Formula; Case; Theory; Remark; net Rh atom uptake per ALD cycle at 400 °C [atoms/nm²]
two-step thermal ALD of Rh on Rh(211), with a (cyclopentadienyl)dicarbonylrhodium dose followed by a HCOOH dose; doses: 10 Pa for 2 s then 100 Pa for 10 s, with 5 s purges; a mean-field microkinetic model on r2SCAN+rVV10//rev-vdW-DF2 (worse than guessing on published processes); "this model missed its lab check; every site acts as a step edge in the model; the precursor already loosens a ligand as it lands; the model has no sink for the precursor's carbon, so any that stays limits growth; the slab's lower magnetic state isn't used; self-limited growth"; 2.6